With DFT (r2SCAN), we obtain for Sr2Bi2O7 in C2/m a volume of 19.5 Å3/atom.